{"formula": "monoclinic VZr2Hf2S10", "sg": "C2/m, No. 12", "case": "Ga replacing Zr (Ga_Zr), 1 in 4", "xc": "rVV10", "substitutional energy [eV]": 3.62}
{"formula": "rhombohedral SrBaNCl", "sg": "R3m, No. 160", "case": "neutral vacancy on the Ba sublattice (V_Ba), 28-atom cell", "xc": "TASK", "total magnetization of the cell [Bohr magnetons]": 2.001, "largest on-site spin moment [Bohr magnetons]": 0.465}
{"formula": "AgBSe2", "case": "atomically thin sheet", "xc": "HISS", "ionisation energy [eV]": 6.52}
{"formula": "rhombohedral CsCO3", "sg": "R-3c, No. 167", "case": "neutral vacancy on the C sublattice (V_C), 40-atom cell", "xc": "B3LYP", "largest on-site spin moment [Bohr magnetons]": 0.234}
{"formula": "trigonal AlGa2Ni3", "sg": "P-3m1, No. 164", "xc": "r2SCAN+rVV10", "ΔH_f [eV atom⁻¹]": -0.48}
{"formula": "monoclinic PtFe5Pd", "sg": "Cm, No. 8", "xc": "SCAN+rVV10", "mean density of states in a window of roughly ±0.4 eV centred on E_F [states/eV per atom]": 0.621, "spin polarization near E_F [%]": -59.24, "largest on-site spin moment [Bohr magnetons]": 2.966}
{"formula": "Hg6Zn3Cd3Se4Te8", "sg": "C2", "xc": "Stillinger-Weber (force field)", "mean atomic volume [Å3/atom]": 30.3}
{"formula": "TaPt", "sg": "Cmcm", "xc": "r2SCAN meta-GGA", "ΔH_f [eV atom⁻¹]": -0.60}
{"formula": "trigonal Mo2C", "sg": "P-31m, No. 162", "case": "Mg replacing Mo (Mg_Mo), 1 in 18", "xc": "HSE06 hybrid DFT", "mean density of states in a window of roughly ±0.4 eV centred on E_F [states/eV per atom]": 0.429}
{"formula": "Hf2Ni3Cu4", "sg": "C2/m", "case": "Mn substituting for Hf, 1 in 8", "xc": "HSE06 hybrid DFT", "remark": "doubtful: it includes the strain energy of another functional's geometry", "substitutional energy [eV]": 1.00}
{"formula": "orthorhombic Zn14AgHf", "sg": "Amm2, No. 38", "case": "neutral Ag on the Zn site (Ag_Zn) (next to 12 Zn), 32-atom cell, from the pure elements", "xc": "optB88-vdW", "remark": "doubtful: it includes the strain energy of another functional's geometry", "E_form [eV]": -0.04}
{"formula": "orthorhombic Co3MoW2", "sg": "Pmm2, No. 25", "xc": "PET-OMat-S (machine-learned potential)", "ΔH_f [eV atom⁻¹]": 0.13}